Calculated properties

According to GGA-PBEsol, wurtzite-derived Mg2PN3 (+2.4% biaxial strain in the (100) plane) has a reciprocal of the direction-averaged inverse hole effective mass of 1.195 mₑ and a mean in-plane stress σ∥ (positive = tensile) of 6.691 GPa.
At the r²SCAN level, Sc3AuO6 [P-1] shows a reciprocal of the direction-averaged inverse hole effective mass of 1.742 mₑ.
According to mBJ, BiSF [P3m1] has a reciprocal of the direction-averaged inverse hole effective mass of 1.219 mₑ and a median photon energy hν for optical transitions of 5.454 eV.
According to r²SCAN, SnGeIn2O5 [P3m1] has a reciprocal of the direction-averaged inverse hole effective mass of 1.037 mₑ.
At the r²SCAN level, In3Al2PSb4 [C2] (+3% biaxial strain in the (001) plane) shows a reciprocal of the direction-averaged inverse hole effective mass of 0.092 mₑ, an energy relative to the unstrained structure of 15.41 meV per atom and a mean in-plane stress σ∥ (positive = tensile) of 2.616 GPa.
According to GGA-PBEsol, hemusite (Cu6SnMoS8) (at 6 GPa) has a reciprocal of the direction-averaged inverse hole effective mass of 0.388 mₑ.
At the TASK level, PbZn2O3 [Immm] (at 2.5 GPa) (remark: doubtful) shows a reciprocal of the direction-averaged inverse hole effective mass of 0.922 mₑ.
According to GGA-PBEsol, Zn2PtO4 [Cmmm] (remark: doubtful) has a reciprocal of the direction-averaged inverse hole effective mass of 1.012 mₑ.